Calculated properties

## baddeleyite-type hafnium(IV) oxide, Al–W defect pair (Al<sub>Hf</sub>–W<sub>Hf</sub>), charge 0, spin 1/2, about C1 symmetry, nucleus: O with 1 W at 2.16 Å, 2 Hf at 2.16 to 2.37 Å, 1 Al at 2.18 Å and 1 O at 2.47 Å, 2.16 Å from the atom with the most spin
HSE06 results
principal ¹⁷O hyperfine value (smallest in size): 2.75 MHz
principal ¹⁷O hyperfine value (middle in size): 6.28 MHz
principal ¹⁷O hyperfine value (largest in size): -7.39 MHz
core-polarization part of the isotropic ¹⁷O hyperfine coupling: 0.81 MHz

## interstitial H near the interface of amorphous Y2O3 on amorphous SiO2, 3.7 Å into the amorphous Y2O3 from interface 1, bonded to 1 O at charge +1, bonded to 3 Y at charge -1
r2SCAN results
remark: one site in one model; shallow levels aren't counted; includes a wider rearrangement of the stack; its depth differs with its charge
stable charge with the Fermi level at the VBM of amorphous Y2O3: 1 e
stable charge with the Fermi level at the CBM of amorphous Y2O3: -1 e

## a-SiO<sub>2</sub> surface model carrying 1.4 free OH per square nanometre, one impact of a neutral 25 eV Kr atom, perpendicular impact on a slab at 0 K, lateral offsets of 0.34 Å from O lying 0.6 Å below the uppermost host atom and 1.46 Å from Si lying 1.2 Å below it, depth negative above that atom
r2SCAN molecular dynamics results
remark: the total energy wasn't well conserved; one trajectory, not a mean; a learned potential made the glass
kinetic energy of the projectile (at 59.7 fs): 4.79 eV
kinetic energy of the projectile (at 79.2 fs): 4.34 eV
kinetic energy of the projectile (at 149.7 fs): 6.21 eV
kinetic energy of the projectile (at 250.2 fs): 0.08 eV
kinetic energy of the projectile (at 398.7 fs): 1.39 eV
kinetic energy of the projectile (at 560.7 fs): 0.90 eV

## Mo(HBr)NBr<sub>2</sub>* → MoNBr<sub>2</sub>* + HBr* on the Mo/N-terminated β-Mo<sub>2</sub>N(001) surface
harmonic transition-state theory on RPBE//rev-vdW-DF2 results
remark: the saddle has no imaginary mode on a rigid slab
log10 of the backward rate constant in s⁻¹ (300 °C, per site at unit coverages): 10.2

## GeO<sub>2</sub> in non-crystalline form, one He atom, at one cell's bottleneck, in a ring of 8 Ge and 8 O atoms, centred 2.24 Å from the nearest atom of the undisturbed glass, closest contact He to O 2.38 Å, at the transition state
r2SCAN+rVV10 results
remark: a learned potential made the glass
harmonic wavenumber of the guest with the glass held still (highest mode): 370 cm-1
harmonic wavenumber of the guest with the glass held still (2nd highest mode): 270 cm-1

## Dy2O3 (dysprosium(III) oxide) in Ia-3, In dopant on a Dy site, Wyckoff site 8a, coordination number 6 with O ligands, mean distance 2.28 Å, optimal growth conditions for this dopant, elemental-referenced chemical potentials -2.99 eV (In) and -7.83 eV (Dy)
r2SCAN with HSE06 band edges results
remark: the guest's 4f shell is frozen; not checked against measurements
formation energy with Fermi level at valence band top (charge 0): 0.31 eV
formation energy with Fermi level in mid gap: 0.31 eV

## zinc-blende gallium monophosphide, S–vacancy defect pair (S<sub>P</sub>–V<sub>Ga</sub>), charge 0, spin 1, about C3v symmetry, nucleus: Ga with 4 P at 2.36 Å, 4.59 Å from the atom with the most spin, mean of 6 alike
r2SCAN on HSE06 geometries results
remark: the isotropic part lacks core polarization; in a test radical the isotropic part was over 25% off the all-electron value
isotropic ⁶⁹Ga hyperfine coupling a: -4.99 MHz
axial ⁶⁹Ga hyperfine coupling b (A∥ = a + 2b): -0.18 MHz

## inverse spinel dizinc stannate in P4<sub>1</sub>22, no. 91, C-on-Sn substitution (C<sub>Sn</sub>)
r2SCAN results
distance from the C atom to its nearest neighbour, O (charge 0): 1.28 Å
displacement of the C atom from the lattice site (charge 0): 1.17 Å

## non-crystalline In–Ga–Zn oxide with [In]:[Ga]:[Zn] = 2:1:1, O atom (bonded to 1 In, 1 Ga and 1 Zn; 3.64 Å from the defect) at an O vacancy holding one H (charge +1; as H on metal; the missing O was bonded to 3 In and 1 Zn; nearest metals In at 2.0 Å, Zn at 2.0 Å, In at 2.3 Å, In at 2.4 Å and Ga at 3.2 Å)
r2SCAN results
remark: such values missed their lab check; a learned potential made the glass
quadrupole coupling C_Q of ¹⁷O: 4.99 MHz
field-gradient asymmetry η: 0.74

## gaseous ReH3, name: rhenium trihydride
binary-encounter-Bethe (BEB) theory on G0W0 levels//ωB97X-D3(BJ) results
remark: not checked against measurements; a ground state's spin is unsure
peak total electron-impact ionization cross section: 7.65 Å²
electron energy at the peak of the ionization cross section: 63 eV

## α-In<sub>2</sub>Se<sub>3</sub>-type Al<sub>2</sub>Se<sub>2</sub>Te monolayer ordered Se-Al-Se-Al-Te upward, AbCaB phase, octahedral–octahedral, middle anion central, independently optimized lattice, zero at the polar form with the fourfold cation beneath
r2SCAN results
remark: not checked against measurements
energy relative to the polar form: 436.55 meV per 5-atom cell

## Y-doped GaAs (F-43m, 6.9×10²⁰ cm⁻³, 3.12% of Ga sites substituted), periodic charge-neutral doping, pristine r2SCAN lattice constants, SOC not included
HSE06 on r2SCAN geometries results
remark: not checked against measurements
number of free carriers per dopant in the host's bands: 0.00
calculated band gap of the undoped host: 1.304 eV
calculated gap between the doped cell's filled and empty bands (at the sampled k-points): 1.388 eV

## (110)-oriented silicon with H termination (1 H per surface Si), reaction Si-H* + AlMe3 → Si-AlMe2* + CH4 (ligand exchange on a hydrogen-ended surface), 1.25 nm² supercell
r2SCAN+rVV10 results
remark: its k-points omit Γ, so the gap may be too wide
highest occupied level of the slab (before the step, relative to vacuum): -5.31 eV
lowest unoccupied level of the slab (before the step, relative to vacuum): -3.23 eV
highest occupied level of the slab (after the step, with any gaseous product gone, relative to vacuum): -5.12 eV

## product complex of the gas-phase silylation ScCp2Cl + SiH4 → Sc(SiH3)CpCl + CpH, multiplicity: singlet
PW6B95-D3(BJ)//ωB97X-D3(BJ) results
remark: not checked against measurements
enthalpy at 298 K relative to the separated reactants: 119.4 kJ/mol

## second intermediate in the aqueous oxidation of the Si-Si bond of SiF3-SiH3 (a cluster model of silicon) by H2O2 with NH3, 3 further explicit waters, etchant at 1 mol/L, its parts already together, multistep oxidation; at this point: adduct
B3LYP-D4/C-PCM results
Si-Si distance (bond to the leaving group): 2.361 Å
Si-O distance (new bond): 1.766 Å
angle between the new bond and the bond to the leaving group: 87 degrees

## bare RuAl(110), ordered monolayer of the alkyne C12H5F17 (R-C≡CH → RCC* + ½ H2, R = 1H,1H,2H,2H-perfluorodecyl), 2.66 molecules per nm², 1 per cell
rev-vdW-DF2 results
remark: this kind of calculation missed its lab check; r2SCAN+rVV10's magnetism here may be an artefact; such changes were mostly too negative
change in work function on coating: 0.63 eV

## non-crystalline In–Ga–Zn oxide with [In]:[Ga]:[Zn] = 4:1:1, O atom (bonded to 3 In and 1 Zn; to 2 In and 1 Zn without the defect; 3.06 Å from the defect) at an O vacancy with one H 4.0 Å away (charge -1; as H on metal; the missing O was bonded to 4 In; the metals nearest to the vacant site are In at 1.7 Å, In at 1.9 Å, In at 2.0 Å, Zn at 3.7 Å and Ga at 3.8 Å)
r2SCAN results
remark: such values missed their lab check; a learned potential made the glass; metals trap two of the electrons, and in HSE06 such forms are almost never as stable as charge +1
quadrupole coupling C_Q of ¹⁷O: 3.30 MHz
field-gradient asymmetry η: 0.68

## BH/Ir(100) adsorption system
rev-vdW-DF2 results
net Bader charge on the adsorbate: 0.14 e
work function change on adsorption (one adsorbate per 1.19 nm²): 0.03 eV
highest harmonic wavenumber of the adsorbate: 2456 cm-1

## Nb_6 cluster supported on a MoSe<sub>2</sub> monolayer, lowest-energy structure found, unreacted with the surface
r2SCAN+rVV10 results
remark: this method missed its lab check; rests on an intact structure that is metastable against reacting with the surface
energy to split into adsorbed clusters of 4 and 2 atoms: 4.83 eV

## tetragonal polymorph of ZrO<sub>2</sub> (P42/nmc) with 6.25% of its cation sites taken by Ba and 12.5% by Ta, zero external stress, random alloy modelled by one Zr<sub>26</sub>Ta<sub>4</sub>Ba<sub>2</sub>O<sub>64</sub> SQS
HSE06 on r2SCAN+rVV10 geometries results
remark: not checked against measurements; the tetragonal cell is distorted, and is tetragonal only on average
calculated band gap (counting any defect levels): 5.00 eV

## clean, dimerized Si<sub>0.5</sub>Ge<sub>0.5</sub>(100) with p(2x2) dimer buckling, N atom (bonded to 2 C and Hf; one of 2 alike) of intact adsorbed Hf(NMe2)4, 0.82 nm⁻² coverage
HSE06 ΔSCF on r2SCAN+rVV10 geometries results
remark: its lab check passed, but had no case like this; one random arrangement of the alloy; a bond of the surface opens
core-level N 1s binding energy (from the vacuum level of the adsorbate-free surface, calibrated to one measured line): 402.94 eV

## tin at the coincidence-lattice interface of molybdenum (110) with the nitrogen-terminated (111) face of TiN, solute coverage 1 atom per 0.98 nm², 14:13 coincidence cell, 0.8° rotation, TiN strained 0.2% and -2.7%
r2SCAN results
remark: this method missed its lab check; an idealized interface, with no sites tried inside the TiN; the fracture surfaces are metastable
Rice-Wang change in the work of separation per solute atom (negative if embrittling) (solute on the TiN fracture surface): -2.40 eV
change in the work of separation per area (solute on the TiN fracture surface): -0.39 J/m²

## non-crystalline In–Ga–Zn oxide with [In]:[Ga]:[Zn] = 10:1:1, Zn atom (bonded to 5 O; to 4 O without the defect; 3.73 Å from the defect) at an O vacancy (charge +2; the missing O was bonded to 4 In; nearest metals In at 2.0 Å, In at 2.2 Å, In at 2.3 Å, In at 2.3 Å and Ga at 3.4 Å)
HSE06 on r2SCAN geometries results
remark: such values missed their lab check; a learned potential made the glass; the sign means little, as η is near 1
quadrupole coupling C_Q of ⁶⁷Zn: -16.7 MHz

## InP (indium monophosphide) in F-43m, no. 216, Be_i at the 90° In-core Shockley partial, Burgers vector 1/6⟨112⟩, line along ⟨110⟩, glide plane (111), core structure: glide set, with the double-period reconstruction, one defect per 16.7 Å of line
r2SCAN results
remark: this method missed its lab check in Si; the clean core has a lower form, which was corrected for; the core shifts or is rebuilt, so it depends on the defects' spacing; includes the potential of a charged line, which depends on the cell
binding energy to the dislocation (positive if they attract, charge +2): 1.50 eV

## adsorbate-free β-phase Ga<sub>2</sub>O<sub>3</sub>(010), ordered monolayer of the thiol C10H5F17S (R-SH → RS* + H*, R = 1H,1H,2H,2H-perfluorodecyl, H* on a surface anion), 1.46 molecules/nm², 1 per cell
rev-vdW-DF2 results
remark: this kind of calculation missed its lab check
monolayer thickness (from the uncoated surface's top atom to the molecules', not counting H): 7.4 Å

## the aqueous cleavage of the Si-O bond of Si(CH3)(OH)2-OH (a cluster model of a low-k organosilicate) by water (helped by H3PO4), 3 further explicit waters, etchant at 1 mol/L, associative path
PBE0-D3(BJ)/SMD//B3LYP-D4 results
remark: this method missed its lab check
Gibbs energy barrier at 25 °C (largest rise from the reactants or any minimum reached first): 79.1 kJ/mol
log10 of the Eyring rate per bond in s⁻¹ (25 °C, 1 mol/L of etchant): -1.1

## fluorinated monoclinic HfO2(-111), with 18.3 F per nm², reaction Hf* + 4 F* + 2 Hacac(g) → Hf vacancy + HfF2(acac)2(g) + 2 HF(g) at a top Hf atom (originally bonded to 6 F; already out on the surface, 6.3 Å from its lattice site), in a rebuilt form of the surface, 1.31 nm² cell
r2SCAN+rVV10 results
remark: this method missed its lab check on which materials etch; the surface has many rebuilt forms, and lower ones may exist; the surface is metastable, as it has a lower form
overall reaction energy per atom removed: 2.02 eV

## Si<sub>2</sub>CN<sub>4</sub> (silicon carbodiimide nitride) in Aea2, no. 41, interstitial Ar atom (Ar<sub>i</sub>), optimal growth conditions for doping, Ar at 0 eV on a chemical-potential scale where the pure element is 0
r2SCAN with HSE06 band edges results
remark: a lower state may be missing; an unsure finite-size correction; not checked against measurements
formation energy with Fermi level at valence band top (charge -4): 21.43 eV

## pristine copper (110) substrate, Cl atom (in Cl4Mo; bonded to Mo, and to Cu of the surface; one of 2 alike) of the adsorbed product of the step MoCl5 → MoCl4* + Cl*, 0.93 nm⁻² coverage
PBEsol ΔSCF on r2SCAN+rVV10 geometries results
remark: its lab check passed, but had no case like this; the product may have lower forms
core-level Cl 2p3/2 binding energy (from the Fermi level, calibrated to one measured line): 198.57 eV

## GaAl7N8 in Cm, vanadium (V, which isn't a vacancy) on Al's site, an ordered alloy, on the 4b site with 4 N neighbours at a mean 1.89 Å
r2SCAN results
Bader charge of the V atom (defect charge +2): 2.04 e
Bader charge of the V atom (defect charge +1): 1.89 e
Bader charge of the V atom (defect charge 0): 1.67 e
Bader charge of the V atom (defect charge -1): 1.37 e

## oxygen vacancy (V_O) close to the interface between amorphous ZrO<sub>2</sub> and amorphous Al<sub>2</sub>O<sub>3</sub>, 5.4 Å into the a-ZrO<sub>2</sub> from interface 1
HISS results
remark: one site in one model; shallow levels aren't counted; a lower structure may be missing
stable charge with the Fermi level at the VBM of amorphous ZrO2: 2 e
stable charge with the Fermi level at the CBM of amorphous ZrO2: 0.00 e

## gallium zinc oxide (amorphous, 1 Ga per 5 Zn), O atom (bonded to 1 Ga and 3 Zn at 1.86 to 2.16 Å), quenched structure 3, no defects
HSE06 on r2SCAN geometries results
remark: such values missed their lab check; a learned potential made the glass
quadrupole coupling C_Q of ¹⁷O: -3.51 MHz